How well do first-principles methods describe NbI5 (P21/c)?

Density
- experiment: 5.29 g/cm³ (monoclinic, single crystal)
- experiment: 5.32 g/cm³ (monoclinic, 298 K)
- experiment: 5.11 g/cm³ (monoclinic)
- calculated, r2SCAN+rVV10: 5.32 g/cm³